r2SCANh run on DyBi2O4Cl (space group P4/mmm) (remark: without LO-TO splitting) finished: top zone-centre optical mode = 564 1/cm
r2SCAN meta-GGA run on Li2MnSnO4 (space group Pc) (remark: without LO-TO splitting) finished: top zone-centre optical mode = 658 1/cm
r2SCANh run on Sr22Nb10O47 (space group P1) (remark: without LO-TO splitting) finished: top zone-centre optical mode = 863 1/cm
r2SCAN meta-GGA run on ScCr(BO3)2 (space group R-3) (remark: without LO-TO splitting) finished: top zone-centre optical mode = 1246 1/cm
r2SCANh run on Ti3Sn2O10 (space group Cmm2) (remark: without LO-TO splitting) finished: top zone-centre optical mode = 808 1/cm
r2SCAN meta-GGA run on LaO(O2) (space group Cmcm) (remark: without LO-TO splitting) finished: top zone-centre optical mode = 1229 1/cm
r2SCAN meta-GGA run on Sc4In2O9 (space group P-3c1) (remark: without LO-TO splitting) finished: top zone-centre optical mode = 676 1/cm
r2SCAN meta-GGA run on Y2ZrO5 (space group C2/c) (remark: without LO-TO splitting) finished: top zone-centre optical mode = 736 1/cm
r2SCAN+U run on VSbO5 (space group C2/c) (remark: without LO-TO splitting) finished: top zone-centre optical mode = 966 1/cm
r2SCAN meta-GGA run on NaNbO(P2O7) (space group P2_1/c) (remark: without LO-TO splitting) finished: top zone-centre optical mode = 1290 1/cm
r2SCAN meta-GGA run on B3 MgTe (remark: without LO-TO splitting) finished: top zone-centre optical mode = 238 1/cm [experimental value: MgTe (phase not stated): zone-centre TO phonon 235 cm⁻¹ (300 K, Raman spectroscopy)]
r2SCAN+rVV10 run on CdZnTe2 (space group I-42d) (remark: without LO-TO splitting) finished: top zone-centre optical mode = 182 1/cm
HSEsol run on CdZn3Se4 (space group P-43m) (remark: without LO-TO splitting) finished: top zone-centre optical mode = 214 1/cm
r2SCANh run on BaSrZr2O6 (space group P4/mmm) (remark: without LO-TO splitting) finished: top zone-centre optical mode = 770 1/cm
PBE0 run on Sr12Al14O33 (space group I-4) (remark: without LO-TO splitting) finished: top zone-centre optical mode = 916 1/cm
HSE06 hybrid DFT run on BaPbAl4O8 (space group Imm2) (remark: without LO-TO splitting) finished: top zone-centre optical mode = 902 1/cm